DFT results

crystal; space group; method; result
Ir2AgZn3; Cmmm; r²SCAN; states at the Fermi level 0.18 per eV per atom
ScMg2Ag; I4/mmm, No. 139; r²SCAN; "states at the Fermi level per eV per atom of its element (Sc 3d) 1.30; states at the Fermi level per eV per atom of its element (Ag 4d) 0.045"
MnRuIr4; Pmmm, No. 47; r2SCAN + SOC; "magnetic anisotropy constant 5.15 MJ/m³; magnetic anisotropy energy 2.7 meV per magnetic atom"
murdochite-type Ni6MnO8; -; r2SCAN+U; "quadrupole coupling size (Mn) 0.605 MHz; highest NQR line (Mn) 0.182 MHz"
LaNi4Sb12; Im-3; r²SCAN; "elastic constant (C11) 130 GPa; elastic constant (C12) 53.5 GPa; elastic constant (C44) 21.7 GPa"
Sr3HfRuO7; I4mm, No. 107; r²SCAN; "quadrupole coupling size (Ru) 89.9 MHz; highest NQR line (Ru) 27.0 MHz"
Na3TlO2; Pnma, No. 62; r²SCAN; "electrons per atom (filled shells, Tl 6s) 1.5; band centre from the valence band top (filled shells, Tl 6s) -4.65 eV; electrons per atom (filled shells, Tl 6p) 1.2; band centre from the valence band top (filled shells, Tl 6p) -1.82 eV; electrons per atom (filled shells, O 2p) 5.2; band centre from the valence band top (filled shells, O 2p) -1.61 eV"
NaNbSe2; P63/mmc; r²SCAN; "mean Bader charge (Na) 0.84 e; mean Bader charge (Nb) 1.37 e; mean Bader charge (Se) -1.11 e"